Computed values

According to PBEsol, the band of the As-S stretch of S bonded to As and two Ga (one mode per cell) on GaAs(100)-(2×2), ending in As-S pairs (computational cell 1.3 nm² in area) has a harmonic vibrational wavenumber ν̃ of 304 cm⁻¹.

At the HSE06 on r²SCAN geometries level, a Zn atom (bonded to 4 O; 2.93 Å from the defect) at an O vacancy (charge +2; the missing O was bonded to 2 In and 2 Zn; nearest metals In at 2.0 Å, In at 2.2 Å, Zn at 2.6 Å, Zn at 2.9 Å and Zn at 3.1 Å) in amorphous phase of In-Ga-Zn-O with 3:1:1 cation stoichiometry (remark: such values missed their lab check; a learned potential made the glass; includes a lasting rearrangement of the glass) shows a ⁶⁷Zn C_Q of -30.9 MHz.

According to r²SCAN on r²SCAN+rVV10 geometries, the reaction Si-O + H2S → Si-SH + H-O of one molecule with one Si-O bond in organosilicate glass (SiCOH) with one methyl group to three Si (modelled as Si30C10O55H30) (at one 1.62 Å bond picked as typical, with the attacked Si bonded to 4 O, and the leaving O to 2 Si at an angle of 137° to the bond) (remark: barely checked against measurements; the glass is a bond-switching model; probably about 0.2 eV too low, to judge by coupled cluster on molecules; the attacked bond doesn't fully break) has a TS energy (relative to the isolated molecule and bare glass) of 2.14 eV and a reaction barrier measured from the molecule's most stable state beside the bond of 1.95 eV.

At the HSE06 level, C replacing Si neighboring Hf replacing Si in beta-silicon nitride [P6₃/m] (charge +1, spin 1/2, about C1 symmetry, nucleus: N with 3 Si at 1.74 to 1.75 Å, 2.89 Å from the atom with the most spin) shows a ¹⁴N HFC principal value A_ii (lowest in magnitude) of 1.52 MHz, a ¹⁴N principal hyperfine coupling constant (middle by magnitude) of 1.53 MHz, a ¹⁴N hyperfine A-tensor eigenvalue with the largest absolute value of 9.74 MHz and a part of the ¹⁴N hyperfine constant a_iso due to core-electron spin polarization of -2.55 MHz.